First-principles data

r²SCAN ΔSCF on r²SCAN+rVV10 geometries run on clean (10-10) surface of GaN, F atom (bonded to W; F-W 1.95 Å; one of 2 alike) of intact adsorbed WF6, surface coverage 1.01 nm⁻² (remark: its lab check passed, but had no case like this; partly dissociated, with a bond stretched by over 18%; less sure, as electrons probably drifted into a level that the hole pulls down) finished: F 1s core-level binding energy (CLBE, from the surface's pre-adsorption vacuum level, aligned to one measured peak) = 689.78 eV
optB86b-vdW on r²SCAN geometries run on CoSi2 (cobalt disilicide) in Fm-3m, No. 225, gallium replacing cobalt (GaCo) (remark: not checked against measurements) finished: Ga impurity formation energy, referenced to bulk Ga and bulk Co = 2.32 eV
HSE06-D3(BJ)//r²SCAN+rVV10 run on α-cristobalite SiO2(101) at a hydroxyl coverage of 4.9 nm⁻² (one OH per silanol Si), reaction O-Si(SiCl3)Cl2* + NH3 → O-SiCl2(NH2)* + SiHCl3 (co-reactant's ligand exchange; following O-H* + Si2Cl6 → O-Si(SiCl3)Cl2* + HCl; the grafted Si is bonded to one O of the surface; SiCl3 = trichlorosilyl), calculated in a cell of 1.63 square nanometers finished: E_LUMO − E_vac of the slab after reaction, with any gaseous byproduct removed = -1.49 eV
ωB97X-D3(BJ) run on transition state of the gas-phase protolysis SiH(N(CH3)2)3 + CH3SH → SiH(N(CH3)2)2(SCH3) + HN(CH3)2, singlet pathway finished: length of the Si-N bond being cleaved = 1.86 Å, Si-N Mayer bond order (breaking bond) = 0.77, length of the H-S bond being cleaved = 1.93 Å, H-S Mayer bond order (breaking bond) = 0.43, d(Si–S) of the forming bond = 3.05 Å, Si–S Mayer bond order (forming bond) = 0.34
HSE run on InGaZnO4 (IGZO) in P2/m, No. 10, magnesium–lithium complex (MgZn–LiZn), Ga and Zn ordered in rows, charge 0, spin 1/2, about C1 symmetry, nucleus: O with 1 Ga at 1.91 Å, 1 Li at 2.03 Å and 1 Zn at 2.03 Å, with the most spin finished: ¹⁷O isotropic hyperfine coupling constant = -50.5 MHz, anisotropic part b of the ¹⁷O hyperfine interaction (A∥ = a_iso + 2b) = -127 MHz, ¹⁷O quadrupolar coupling constant CQ = -13.7 MHz, quadrupolar asymmetry parameter ηQ = 0.35, spin density integrated over the atom's Voronoi cell = 0.842 electrons, l = 0 projected spin population in the atom's PAW sphere = 0.012 electrons
r²SCAN+rVV10 run on polar Pca2₁ Hf0.5Zr0.5O2 with anion-site C at 1.56% and charge-compensating O vacancies at 1.56% of the O sites, no applied stress, random alloy modelled by one Hf16Zr16CO62 SQS, single-domain, axis convention: 1 the longest axis, 3 parallel to P on the fluorite-referenced branch (remark: not checked against measurements) finished: piezoelectric modulus d33 = -1.4 pm/V, piezoelectric modulus d31 = -2.3 pm/V, piezoelectric modulus d32 = -2.0 pm/V, piezoelectric modulus d15 = -1.9 pm/V, piezoelectric modulus d24 = 9.4 pm/V, film piezoelectric modulus d33,f under substrate clamping, along c = -2.72 pm/V
transition-state theory on RPBE//r²SCAN+rVV10 run on otherwise clean GaP(001) 2×4 surface with mixed dimers, reaction AsH3(g) + Cl* → AsH2* + HCl(g) (exchange with a surface group; the molecule's H atom bonds to the surface group's Cl atom, and the rest of the molecule stays on the surface) at a surface Ga atom, H on an adjacent P atom, 2.36 nm² surface cell (remark: not checked against measurements; the barrier may be largely the molecule's release from another site) finished: base-10 logarithm of the forward reaction rate (s⁻¹ per vacant site) for the gaseous reactant at 1 Torr and 400 °C = -4.9, base-10 logarithm of the forward reaction rate (s⁻¹ per vacant site) for the gaseous reactant at 1 Torr and 550 °C = -3.6, base-10 logarithm of the forward reaction rate (s⁻¹ per vacant site) for the gaseous reactant at 1 Torr and 700 °C = -2.6
r²SCAN with half a core hole run on amorphous gallium-zinc oxide (1:1 Ga:Zn), O atom (neighbours Ga at 1.84 Å (which has 4 O), Ga at 1.86 Å (4 O), Zn at 1.95 Å (4 O)), defect-free cell from quench 8, reconstructed into a lower-energy geometry, 1 eV spectral smearing, energy scale anchored to the experimental peak of ZnO (remark: not checked against measurements; a learned potential made the glass) finished: O K-edge XAS peak cross-section (1st of 3 peaks) = 0.91 Mb, O K-edge absorption cross section at the 2nd of 3 peaks = 1.57 Mb, photoabsorption cross-section σ at the 3rd of 3 O K-edge peaks = 0.43 Mb
optB88-vdW//rev-vdW-DF2 run on the reaction Ti(CH3CH(CH3)O)2* → Ti(CH3CH(CH3)O)* + CH3CH(CH3)O* on Si/Ti-terminated C54-TiSi2(131) (axes a < b < c) (remark: this method puts whole depositions too far uphill) finished: reaction energy E_rxn, non-interacting separate adsorbates = 1.00 eV
rev-vdW-DF2 on r²SCAN+rVV10 geometries run on one Hf atom on free-standing monolayer 1H-MoSe2 with two neighbouring empty Se columns (remark: not checked against measurements; leaving the opening costs more) finished: through-sheet diffusion barrier from where the atom lands = 1.04 eV
GGA-PBEsol run on isolated Ru adatom on Ta(110) with 25% Co in the top layer (remark: not checked against measurements; the adatom is metastable, as it's lower once it enters or rearranges the surface; it may sink or react before it hops; it's partly embedded in the top layer; the added element's arrangement is assumed) finished: minimum activation energy for surface diffusion by hopping = 1.285 eV, exchange-mechanism migration barrier of the adatom at the surface = 0.056 eV
GGA-PBEsol run on isolated Hf adatom on Ti(0001) (remark: the same calculation in r2SCAN+rVV10 missed its lab check on barriers; the program warned about an electronic state) finished: minimum activation energy for surface diffusion by hopping = 0.028 eV
DD-PBE0 on HSE06 geometries run on zinc-blende GaAs in F-43m, B on Ga's site next to a vacancy of Ga, charge 0, spin 3/2, about Cs symmetry, nucleus: As with 4 Ga at 2.45 to 2.47 Å, 7.27 Å from the atom with the most spin, mean of 2 alike (remark: the ground state is unsure) finished: spin density integrated over the atom's Voronoi cell = 0.043 electrons
RPBE//r²SCAN+rVV10 run on initially clean InP(110) after adsorption of 10.9 Br atoms per nm², simulation cell with a 1.47 nm² cross-section parallel to the surface (remark: a rebuilt layer, which a real surface needn't reach; r2SCAN+rVV10 missed its lab check on level shifts) finished: ΔE_vac vs. the unmodified surface (referenced to the potential deep in the slab) = 1.27 eV
r²SCAN+rVV10 run on a shorted capacitor of wurtzite Al0.67Sc0.33N (0001) between W(110) electrodes, 8 cation planes thick, ordered alloy with zigzag chains of the rarer cation, bcc W strained to fit the film, abrupt single-domain model, with 1/3 N removed for each outermost cation at its top interface, polarized away from the top interface, at the interface that the polarization points toward (remark: not checked against measurements) finished: 2D density of N(film)···W(electrode) close contacts = 1.2 per nm², shortest N(film)–W(electrode) distance = 2.73 Å, average N(film)–W(electrode) bond length = 2.73 Å, 2D density of Al(film)···W(electrode) close contacts = 20.5 per nm², shortest Al(film)–W(electrode) distance = 2.75 Å, average Al(film)–W(electrode) bond length = 3.06 Å
HSE06 ΔSCF on r²SCAN geometries run on amorphous Ga2O3, defect-free, quenched sample 5 (remark: such values missed their lab check; a learned potential made the glass) finished: shift in mean XPS binding energy difference (O 1s − Ga 2p), referenced to crystalline β-phase Ga2O3 = -0.07 eV